Calculated properties

With GW (G0W0@HSE06), we obtain for SrTe₃ [No. 127] (remark: doubtful: the cell's symmetry or starting geometry may have kept it from a lower structure) a computed electronic band gap of 1.49 eV. Calculations on InAsS₃ [No. 12] with HSE06+D3(BJ) (remark: doubtful) yield a harmonic mean of the directional hole effective masses of 0.598 m_e. With HSE, we obtain for BeAl₂Te₃Se [No. 1] (+3% uniaxial strain along [100], other dimensions held) a computed lowest direct band-gap energy E_dir of 2.478 eV. Calculations on Lu3RhNi2 [P4/mmm] with HSE (remark: doubtful: a missing or small moment may come from starting with too little spin, or none) yield a DOS within ~0.4 eV of EF of 0.460 states/eV per atom. With r²SCAN, we obtain for GaAl₂B₂P₅ [No. 160] a computed lowest direct band-gap energy E_dir of 1.136 eV. Calculations on PtAlSi [F-43m] with PET-OMAD-S (machine-learned potential) yield a compression modulus of 146 GPa. With r²SCAN, we obtain for Ge₂Si₃ [No. 74] a compression modulus of 85 GPa. Calculations on Y3Au2Ge [P4/mmm] with HSE03 yield a computed electronic band gap of 0.00 eV. With vdW-DF, we obtain for CdMg₂SeTe₂ [No. 21] (remark: without LO-TO splitting) a highest phonon wavenumber at q = 0 (without LO–TO splitting) of 289 cm^-1. Calculations on Be₂HgZnSe₄ [No. 8] (+3.6% shear strain between [100] and [010]) with r²SCAN yield a static dielectric constant ε0 of 11.3. With PET-OMat-S (machine-learned potential), we obtain for KGeP [No. 160] an E_form of -0.30 eV/atom. With rSCAN, we obtain for TiP [No. 160] a DOS within ~0.2 eV of EF of 0.344 states/eV per atom and a mean carrier speed at the Fermi energy of 2.740 10⁵ m/s.